DFT results

crystal & space group & method & result \\
\hline
tetragonal RhFe$_{4}$ & I4/mmm, no. 139 & r²SCAN & ħω_p (intraband, unscreened) 5.64 eV; minimum unscreened plasma energy over polarizations 5.58 eV; lowest bulk plasmon energy 8.87 eV; solar absorptivity of the opaque material 39 %; daylight transmittance of a 10 nm film 19 %; width of the energy range where the principal components of Re ε differ in sign 0.00 eV \\
Ba3ZnSi3 & Imm2 & r²SCAN & ħω_p (intraband, unscreened) 1.64 eV; minimum unscreened plasma energy over polarizations 0.34 eV; lowest bulk plasmon energy 10.61 eV; interband absorption edge 0.34 eV; solar absorptivity of the opaque material 58 %; daylight transmittance of a 10 nm film 35 % \\
tetragonal ZnPtGe & P4/nmm, no. 129 & r²SCAN & ħω_p (intraband, unscreened) 6.05 eV; minimum unscreened plasma energy over polarizations 4.54 eV; lowest bulk plasmon energy 17.36 eV; −ε′/ε″ (633 nm) 0.43; solar absorptivity of the opaque material 33 %; daylight transmittance of a 10 nm film 27 % \\
tetragonal PdNiSc$_{2}$C & P4/mmm, no. 123 & r²SCAN & ħω_p (intraband, unscreened) 3.41 eV; minimum unscreened plasma energy over polarizations 3.11 eV; lowest bulk plasmon energy 8.19 eV; −ε′/ε″ (633 nm) 0.07; solar absorptivity of the opaque material 45 %; daylight transmittance of a 10 nm film 32 % \\
tetragonal GaNb$_{5}$As$_{2}$ & I4/mcm, no. 140 & r²SCAN & ħω_p (intraband, unscreened) 3.27 eV; minimum unscreened plasma energy over polarizations 3.01 eV; lowest bulk plasmon energy 20.73 eV; solar absorptivity of the opaque material 41 %; daylight transmittance of a 10 nm film 18 %; width of the energy range where the principal components of Re ε differ in sign 0.00 eV \\
orthorhombic Ni$_{5}$BaP$_{2}$ & Immm, no. 71 & r²SCAN & ħω_p (intraband, unscreened) 3.05 eV; minimum unscreened plasma energy over polarizations 1.85 eV; lowest bulk plasmon energy 12.80 eV; solar absorptivity of the opaque material 47 %; daylight transmittance of a 10 nm film 30 %; width of the energy range where the principal components of Re ε differ in sign 0.00 eV \\
cubic CuYbK$_{2}$Cl$_{6}$ & Fm-3m, no. 225 & r2SCAN+rVV10 & ħω_p (intraband, unscreened) 0.75 eV; lowest bulk plasmon energy 0.73 eV; width of the transparent window on the high-energy side of the plasmon 4.36 eV; solar absorptivity of the opaque material 91 %; daylight transmittance of a 10 nm film 98 %; average imaginary part of the interband relative permittivity (800–2500 nm) 0.25 \\
Ag2Zn8Al & C2/m & r²SCAN & ħω_p (intraband, unscreened) 8.00 eV; minimum unscreened plasma energy over polarizations 6.66 eV; lowest bulk plasmon energy 11.37 eV; −ε′/ε″ (633 nm) 2.0; solar absorptivity of the opaque material 15 %; daylight transmittance of a 10 nm film 18 % \\
Ba3Pd2Ga9 & Immm & r²SCAN & ħω_p (intraband, unscreened) 3.31 eV; minimum unscreened plasma energy over polarizations 3.03 eV; lowest bulk plasmon energy 11.72 eV; −ε′/ε″ (633 nm) 0.12; solar absorptivity of the opaque material 42 %; daylight transmittance of a 10 nm film 22 % \\
monoclinic PdBa$_{2}$Sb$_{2}$ & C2/m, no. 12 & r2SCAN+rVV10 & ħω_p (intraband, unscreened) 2.00 eV; minimum unscreened plasma energy over polarizations 0.96 eV; lowest bulk plasmon energy 11.11 eV; solar absorptivity of the opaque material 61 %; daylight transmittance of a 10 nm film 39 %; width of the energy range where the principal components of Re ε differ in sign 0.16 eV \\
Ba2AgIn4Ga3 & P-4m2 & r²SCAN & ħω_p (intraband, unscreened) 3.87 eV; minimum unscreened plasma energy over polarizations 2.74 eV; lowest bulk plasmon energy 10.94 eV; −ε′/ε″ (633 nm) 0.23; solar absorptivity of the opaque material 39 %; daylight transmittance of a 10 nm film 20 % \\
orthorhombic Ta$_{2}$P$_{5}$ & Pnma, no. 62 & r²SCAN & ħω_p (intraband, unscreened) 2.50 eV; minimum unscreened plasma energy over polarizations 2.27 eV; solar absorptivity of the opaque material 56 %; daylight transmittance of a 10 nm film 26 %; width of the energy range where the principal components of Re ε differ in sign 0.00 eV; average imaginary part of the interband relative permittivity (800–2500 nm) 15 \\
tetragonal ZnRh$_{5}$Ta$_{4}$ & P4/mmm, no. 123 & r²SCAN & ħω_p (intraband, unscreened) 6.23 eV; minimum unscreened plasma energy over polarizations 5.42 eV; lowest bulk plasmon energy 14.38 eV; solar absorptivity of the opaque material 37 %; daylight transmittance of a 10 nm film 17 %; width of the energy range where the principal components of Re ε differ in sign 0.00 eV \\
orthorhombic NiTa$_{2}$As & Amm2, no. 38 & r²SCAN & ħω_p (intraband, unscreened) 3.65 eV; minimum unscreened plasma energy over polarizations 3.45 eV; lowest bulk plasmon energy 21.15 eV; solar absorptivity of the opaque material 46 %; daylight transmittance of a 10 nm film 20 %; width of the energy range where the principal components of Re ε differ in sign 0.00 eV \\
ScPt2Au & P4/mmm & r²SCAN & ħω_p (intraband, unscreened) 2.54 eV; lowest bulk plasmon energy 11.36 eV; solar absorptivity of the opaque material 40 %; daylight transmittance of a 10 nm film 7 %; width of the energy range where the principal components of Re ε differ in sign 0.00 eV; average imaginary part of the interband relative permittivity (800–2500 nm) 12 \\
Ca2Cu3Si2 & C2/m & r²SCAN & ħω_p (intraband, unscreened) 4.06 eV; minimum unscreened plasma energy over polarizations 3.05 eV; lowest bulk plasmon energy 14.00 eV; −ε′/ε″ (633 nm) 0.26; solar absorptivity of the opaque material 46 %; daylight transmittance of a 10 nm film 34 % \\